Crystal, Space group, System, Method, Remark, A_iso(⁸⁹Y) [MHz], Anisotropic ⁸⁹Y hyperfine parameter b (A∥ = a + 2b) [MHz]
HfZrO4, Pc, "N on O's site next to Y on Zr's site, polar orthorhombic phase, Hf and Zr in alternate (001) planes, charge +1, spin 1/2, on the O site with 2 Hf and 1 Zr at a mean 2.11 Å, about C1 symmetry, nucleus: Y with 7 O at 2.15 to 3.02 Å and 1 N at 2.62 Å, part of the defect, 2.62 Å from the atom with the most spin", hybrid DFT (HSE06), the isotropic part lacks core polarization, -15.8, -2.89
cubic yttrium sesquioxide, Ia-3, "N–H defect pair (N_O–Hᵢ), charge -1, spin 1/2, about C1 symmetry, nucleus: Y with 6 O at 2.24 to 2.39 Å, 3.78 Å from the atom with the most spin", r2SCAN on HSE06 geometries, "hardly checked against measurements for such a metal; this charge is never the stable one; the orbital term is left out, and may be large; the isotropic part lacks core polarization", -22.5, -3.01